First-principles data

crystal & symmetry & functional & refractive index & double refraction & measured \\
\hline
monoclinic BeThB$_{2}$O$_{6}$ & P2$_{1}$ & r²SCAN, of the electrons alone, at long wavelengths & 1.993 & 0.029 & - \\
rhombohedral Na$_{2}$Sb(AsF$_{6}$)F$_{6}$ & R$\bar{3}$ & r²SCAN, of the electrons alone, at long wavelengths & 1.364 & 0.003 & - \\
Rb2Li2ZrTe4 & P42/mcm & r²SCAN, of the electrons alone, at long wavelengths & 2.081 & 0.026 & - \\
tetragonal RbB$_{5}$C & P4/nmm & r²SCAN, of the electrons alone, at long wavelengths & 2.437 & 0.035 & - \\
monoclinic Li$_{3}$TiSbO$_{6}$ & C2 & r²SCAN, of the electrons alone, at long wavelengths & 1.949 & 0.323 & - \\
Li2PbGeS4 & P4122 & r²SCAN, of the electrons alone, at long wavelengths & 3.449 & 0.649 & - \\
monoclinic Na$_{7}$Lu$_{3}$Ti$_{2}$O$_{12}$ & P2 & HSE06, of the electrons alone, at long wavelengths & 1.839 & 0.204 & - \\
orthorhombic KNaS & Pnma & r²SCAN, of the electrons alone, at long wavelengths & 1.823 & 0.014 & - \\
CaHAsO4 & P1 & r²SCAN, of the electrons alone, at long wavelengths & 1.699 & 0.039 & CaHAsO4 (weilite, P-1): refractive index = 1.688 (at 589 nm) \\
KBi2SbO6 & R3 & r²SCAN, of the electrons alone, at long wavelengths & 2.113 & 0.077 & - \\
rhombohedral Li$_{4}$ZnAs$_{2}$ & R3m & r²SCAN, of the electrons alone & 3.081 & 0.080 & - \\
rhombohedral LiLa$_{2}$SbO$_{6}$ & R$\bar{3}$ & PBEsol, of the electrons alone, at long wavelengths & 2.159 & 0.066 & - \\
rhombohedral BaHgO$_{2}$ & R$\bar{3}$m & r²SCAN, of the electrons alone, at long wavelengths & 1.851 & 0.270 & - \\
post-aragonite BaCO$_{3}$ & - & r²SCAN, of the electrons alone, at long wavelengths & 1.750 & 0.168 & BaCO3 (Pnma): refractive index = 1.6 (pigment); BaCO3 (witherite, Pnma): size of the birefringence = 0.148 (at 589 nm, gamma minus alpha) \\
orthorhombic PbHfO$_{3}$ & Ima2 & r²SCAN, of the electrons alone, at long wavelengths & 2.340 & 0.039 & - \\
cubic Na$_{3}$Li$_{9}$As$_{4}$ & Pm$\bar{3}$m & r²SCAN, of the electrons alone, at long wavelengths & 2.636 & 0.000 & - \\